We ran DFT-PBEsol on a PdNiGeSi(010) slab (space group Pmc2_1) (11.8 Å film) and found that its surface energy is 1.86 J/m2.